Calculated properties

Ru: the Ru(0001) surface with 1 C, 2 N and 2 H added, structure 787f91; DFT (r2SCAN); ΔE vs. initial structure -3.91 eV
Zr2Pd2P3 (zirconium palladium phosphide) in R-3m, rhombohedral; DFT (r2SCAN); magnetic moment 0.00 μB per atom
Ca2Pd3Ge (calcium palladium germanide) in R-3m, rhombohedral, (0001) slab; r2SCAN+rVV10; surface energy 1.20 J m⁻²
EuSiF in R-3m, rhombohedral; DFT (r2SCAN); calculated bandgap energy 0.00 eV
Er5Pt4 in R-3m; DFT (r2SCAN); cell volume per atom 22.2 Å^3/atom
AgCuI2 (silver copper iodide) in I-42d, tetragonal; r2SCAN+rVV10; magnetic moment 0.00 μB per atom
Sr3Sb2O3 in P63mc, hexagonal; hybrid DFT (HSE06); calculated bandgap energy 2.25 eV
LaFeGe3 (lanthanum iron germanide) in I4mm, tetragonal; DFT (r2SCAN); magnetic moment 0.23 μB per atom
RbAlMo2O8 (rubidium aluminum molybdenum oxide) in P-3m1, trigonal; PBE0; ΔH_f -2.30 eV per atom
CsPt5GaP2 (cesium platinum gallium phosphide) in P4/mmm, tetragonal; r2SCAN+rVV10; ΔH_f -0.64 eV per atom
HfMoRu2P2 (hafnium molybdenum ruthenium phosphide) in P21/m, monoclinic; DFT (PBEsol); magnetic moment 0.00 μB per atom
KVO3·H2O in Pna21, orthorhombic, compare: mixture; DFT-LDA; calculated Kohn–Sham gap in the local-density approximation (LDA) 3.05 eV
LiBiCr2O8 (lithium bismuth chromium oxide) in P3, trigonal, nonmagnetic calculation; r2SCAN+rVV10; cell volume per atom 20.5 Å^3/atom
RbPd2S2 (rubidium palladium sulfide) in I4/mmm, tetragonal, (213) slab; DFT (r2SCAN); surface energy 0.10 J m⁻²
Al(0.15% Y) with Σ5(310) grain boundaries and 200 nm grain size; PBE segregation energy in McLean's isotherm; grain-interior solute concentration 0.086 at%
1% tensile-strained H–Si3–H with electron doping of 6×10¹² cm⁻²; LDA (rigid bands); ΔE_g (Stark) -13 meV; gate voltage V_g 0.967 V; capacitance equivalent thickness 1.80 nm
Th-Ni-Sn compound ThNiSn in F-43m, cubic; r2SCAN+rVV10; calculated minimum direct energy gap 0.50 eV
crystal of WSe2 grown at anion share 0.55 and a temperature of 1100 °C, with tantalum doping of 10^20.7 per cm³; HSE06 defect energies with mass action (remark: an upper limit); log₁₀ of the charge carried by compensating defects in e per cm³ 12
Bi2Mn12O25 in I4/m; a learned potential, on a structure that the potential relaxed and DFT didn't; volume after relaxation with a machine-learning interatomic potential instead of DFT 10.47 Å^3/atom; MLIP formation energy (MLIP-relaxed structure, no DFT relaxation) -1.830 eV per atom; MLP-predicted formation energy with respect to competing phases for a structure relaxed by the MLP only, without DFT 1 meV atom⁻¹
TiCu2P2 (titanium copper phosphide) in P-3m1, trigonal, (01-11) slab; learned potential, on a structure that it relaxed and DFT didn't; ΔE_ads of H* (MLFF energy, MLFF-optimised geometry) 0.45 eV; MLIP adsorption energy of OH (MLIP-relaxed structure) -0.11 eV; ΔE_H* − ΔE_OH* (ML potential, structure optimized with the same potential) 0.56 eV
−2.5%-strained Si-polar 3C-SiC(111) with adsorbed bromine; DFT (PBEsol); surface grafting energy 0.435 eV per site
CoAl3O6 (cobalt aluminum oxide) in Pc, monoclinic; DFT (r2SCAN); density ρ 4.61 g/cm^3; decomposition energy (negative if stable) 12 meV atom⁻¹; cohesive energy (E_coh) 6.06 eV per atom
Ta3WB4 (tantalum tungsten boride) in Amm2, orthorhombic; DFT (r2SCAN); ΔH_f -0.76 eV per atom
InGaTe5 (indium gallium telluride) in I-4, tetragonal; hybrid DFT (HSE06); calculated bandgap energy 1.54 eV